First-principles data

Calculations on α-Cr2Ti with DFT (PBEsol) (remark: without LO-TO splitting) yield a highest phonon wavenumber at q = 0 (without LO–TO splitting) of 424 1/cm.
Calculations on Y2OS2 (Cmc21) with rVV10 (remark: without LO-TO splitting) yield a highest phonon wavenumber at q = 0 (without LO–TO splitting) of 433 1/cm.
Calculations on LuBaO6Br (P312) (at 6 GPa) with DFT (PBEsol) (remark: without LO-TO splitting) yield a highest phonon wavenumber at q = 0 (without LO–TO splitting) of 649 1/cm.
With DFT (PBEsol), we obtain for trirutile Bi2MgO6 (+1% biaxial strain in the (001) plane) (remark: without LO-TO splitting) a highest phonon wavenumber at q = 0 (without LO–TO splitting) of 630 1/cm.
Calculations on AlAsO4 (F-43m) with r2SCAN meta-GGA (remark: without LO-TO splitting) yield a highest phonon wavenumber at q = 0 (without LO–TO splitting) of 1107 1/cm.
Calculations on CeRbS2 (R-3m) (+1.2% uniaxial strain along [1-100]) with DFT (PBEsol) (remark: without LO-TO splitting) yield a highest phonon wavenumber at q = 0 (without LO–TO splitting) of 241 1/cm.
With PET-OMAD-S (machine-learned potential), we obtain for famatinite-type GaIn3As4 (I-42m) (remark: without LO-TO splitting) a highest phonon wavenumber at q = 0 (without LO–TO splitting) of 237 1/cm.
With r2SCAN meta-GGA, we obtain for MoCrLa2O8 (C2) (remark: doubtful; without LO-TO splitting) a highest phonon wavenumber at q = 0 (without LO–TO splitting) of 891 1/cm.
Calculations on CuBC4N4 (P-43m) (-4.5% uniaxial strain along [001], other dimensions held) with r2SCAN meta-GGA (remark: without LO-TO splitting) yield a highest phonon wavenumber at q = 0 (without LO–TO splitting) of 2351 1/cm.
With DFT (PBEsol), we obtain for SnPb7S8 (Fm-3m) (remark: without LO-TO splitting) a highest phonon wavenumber at q = 0 (without LO–TO splitting) of 237 1/cm.
With r2SCAN meta-GGA, we obtain for ZnNaK2F6 (I4/m) (remark: doubtful; without LO-TO splitting) a highest phonon wavenumber at q = 0 (without LO–TO splitting) of 487 1/cm.
With PET-OMat-S (machine-learned potential), we obtain for ScNbCo4 (F-43m) (+1% biaxial strain in the (110) plane) (remark: without LO-TO splitting) a highest phonon wavenumber at q = 0 (without LO–TO splitting) of 325 1/cm.
With HSE06 hybrid DFT, we obtain for Al2MnV (F-43m) (remark: without LO-TO splitting) a highest phonon wavenumber at q = 0 (without LO–TO splitting) of 434 1/cm.
Calculations on Rh5W3 (Amm2) with DFT (PBEsol) (remark: without LO-TO splitting) yield a highest phonon wavenumber at q = 0 (without LO–TO splitting) of 249 1/cm.
Calculations on HfRuIrAl (F-43m) (-1% uniaxial strain along [111]) with r2SCAN meta-GGA (remark: without LO-TO splitting) yield a highest phonon wavenumber at q = 0 (without LO–TO splitting) of 298 1/cm.
With r2SCAN meta-GGA, we obtain for Bi2AuGa (R3m) (remark: without LO-TO splitting) a highest phonon wavenumber at q = 0 (without LO–TO splitting) of 173 1/cm.
Calculations on Al2PNbO8 (Cmmm) with r2SCAN meta-GGA (remark: without LO-TO splitting) yield a highest phonon wavenumber at q = 0 (without LO–TO splitting) of 918 1/cm.
Calculations on Pb5Si3 (Amm2) with HSE06 hybrid DFT (remark: without LO-TO splitting) yield a highest phonon wavenumber at q = 0 (without LO–TO splitting) of 447 1/cm.
Calculations on PbSiGe2 (Pmm2) with GAM (remark: without LO-TO splitting) yield a highest phonon wavenumber at q = 0 (without LO–TO splitting) of 324 1/cm.
Calculations on Mg2STe (P3m1) (-2% uniaxial strain along [0001]) with DFT (PBEsol) (remark: without LO-TO splitting) yield a highest phonon wavenumber at q = 0 (without LO–TO splitting) of 365 1/cm.
With PET-MAD-S 1.6 (machine-learned potential), we obtain for GaZnPtRh (Pmmm) (remark: without LO-TO splitting) a highest phonon wavenumber at q = 0 (without LO–TO splitting) of 227 1/cm.
Calculations on wurtzite-derived MoZn3N4 with DFT (PBEsol) (remark: without LO-TO splitting) yield a highest phonon wavenumber at q = 0 (without LO–TO splitting) of 836 1/cm.
Calculations on GaZn2InSr (Imm2) with DFT (PBEsol) (remark: without LO-TO splitting) yield a highest phonon wavenumber at q = 0 (without LO–TO splitting) of 210 1/cm.
With r2SCAN meta-GGA, we obtain for Hg4BeS4Se (R3m) (remark: doubtful: differences from other cells or methods may come from unequal k-meshes, smearings or other settings; without LO-TO splitting) a highest phonon wavenumber at q = 0 (without LO–TO splitting) of 602 1/cm.